- BaSiF6 [R-3]: r2SCAN+rVV10 net spin moment 0.0 μB per atom
- KTe2Cl [Cmcm]: optB86b-vdW mean atomic volume 32 A^3/atom
- CsHgAsS4 [I-4]: r2SCAN+rVV10 mean atomic volume 29 A^3/atom
- Li4Ca3Si2N6 [C2/m]: DFT-r2SCAN mean atomic volume 11 A^3/atom
- Cs4Ni3F12 [P2/m], element: Ni: PBEsol+U+V (U and V by linear response) PBEsol+U+V max. site moment 1.71 Bohr magnetons
- YTiS3 [Cmcm]: DFT-r2SCAN largest local moment 0.69 Bohr magnetons, magnetic polarization J 0.00 T, lowest energy among non-FM spin configurations, referenced to FM -10 meV per magnetic atom
- TlPbBr3 [Cmcm]: r2SCAN+rVV10 D_calc 6.38 g/cm³, energy above the lowest-energy combination of other phases 17 meV atom⁻¹, cohesive energy per atom 3.00 eV atom⁻¹
- Mn7V2O10 [P-1]: PBE+U heat of formation -2.1 eV atom⁻¹